Calculated properties

Crystal; System; Method; Remark; Result
tetragonal P4mm BaTiO3(001) ferroelectric capacitor with Pt(001) electrodes under short-circuit boundary conditions; 17 cation planes thick, ending in TiO2, fcc Pt strained to fit the film, abrupt single-domain model, with Al in place of all the outermost cations at its top interface, polarized toward the top interface, reached by spontaneous reversal from the opposite polarity, at the interface that the polarization points away from; r²SCAN+rVV10; not checked against measurements; "areal density of contacts from the film's O to the electrode's Pt 12.7 per nm²; shortest length of contacts from the film's O to the electrode's Pt 2.11 Å; mean length of contacts from the film's O to the electrode's Pt 2.11 Å; areal density of contacts from the film's Ti to the electrode's Pt 25.4 per nm²; shortest length of contacts from the film's Ti to the electrode's Pt 2.92 Å; mean length of contacts from the film's Ti to the electrode's Pt 2.92 Å"
a shorted capacitor of monoclinic (P21/c) ZrO2 (001) between Pt(110) electrodes; 8 cation planes thick, clamped to the polar phase's lattice, twofold axis a along the polar phase's long axis, fcc Pt strained to fit the film, abrupt single-domain model, at the wider of its two interfaces; r²SCAN+rVV10; "not checked against measurements; the electrode is strained by up to 5.3%; an electrode reconstructed; the film reconstructed here"; "areal density of contacts from the film's O to the electrode's Pt 7.5 per nm²; shortest length of contacts from the film's O to the electrode's Pt 2.04 Å; mean length of contacts from the film's O to the electrode's Pt 2.12 Å; areal density of contacts from the film's Zr to the electrode's Pt 17.5 per nm²; shortest length of contacts from the film's Zr to the electrode's Pt 2.68 Å; mean length of contacts from the film's Zr to the electrode's Pt 3.17 Å"